First-principles data

compound  symmetry  system  functional  remark  formation energy [eV per atom]
NbZr4N5  R-3m  -  WC  doubtful: it includes the strain energy of another functional's geometry  -1.80
Zr6GaP2  P-62m  -  HSE06  -  -0.97
Hg3Mg2Te5  I-4m2  -  PET-OMat-S+D3(BJ) (machine-learned potential)  -  -0.37
SbGaO3  Pm-3m  -  MACE-MPA-0 (machine-learned potential)  -  -1.31
Sr2Mg2SiSn  P21/m  -  LDA  doubtful: it includes the strain energy of another functional's geometry  -0.52
AuMgSrSi2  I-4m2  -  AM05  -  -0.52
Ti3B2O  C2/m  -  LDA  doubtful: it includes the strain energy of another functional's geometry  -1.46
Al3In2P4Sb  Imm2  -  MS1  -  -0.43
TaAsTe  P4/nmm  -  HSE06  doubtful: it includes the strain energy of another functional's geometry  -0.18
BiSnCoSb  Pm  -  mBEEF  doubtful: it includes the strain energy of another functional's geometry  0.26
AuBaSeF  P4/nmm  -  r2SCAN  -  -2.13
GaIn3Mn8Fe4  Pm-3m  -  MACE-MPA-0 (machine-learned potential)  -  0.15
NbCo6Ti5  Cmmm  -  PBEsol  -  -0.34
Bi2Li2O2SSe  P4mm  -  rev-vdW-DF2  -  -1.22
In2PdAu3  P3m1  -  PBEsol  -  -0.11
SnGa2Cu2  P-3m1  -  PBEsol  -  0.03
Ir2HgGa  P42/mmc  -  PBEsol  -  0.12
AlIn2P3  Cm  -  PBEsol  -  -0.31
CaInLaTe3  Cmcm  -  PET-OMat-S (machine-learned potential)  -  -1.08
AsOFCl2  P21/c  -  r2SCAN+D3(BJ)  -  -1.14
AuCs4H3  Fmmm  Fmm2 ordering  PBEsol+D3  doubtful: it includes the strain energy of another functional's geometry  -0.23
GaCoIrV  F-43m  -  RPA@PBEsol  doubtful: it includes the strain energy of another functional's geometry  -0.41
Nb5Mn2  I4/mmm  -  SevenNet-0 (machine-learned potential)  -  0.02
Be2Si2P3Sb  C2  -  LDA  -  -0.23
TiP2O6F2  P-3  -  SevenNet-0+D3(BJ) (machine-learned potential)  -  -2.61
InAl3SbAs3  P3m1  -  PBEsol  -  -0.26
NdKO2  R-3m  -  PBEsol  -  -2.69
AlPtW2Mo3Ti  Pm  -  r2SCAN  -  -0.20
NiPd2TiGe2  P-4m2  -  r2SCAN  -  -0.32
AuNa3S2  R32  -  HSE06  -  -0.79
PdLaCu  P-62m  -  optPBE-vdW  -  -0.58
CrHf2Si2  C2/m  FM  vdW-DF  doubtful: it includes the strain energy of another functional's geometry  -0.49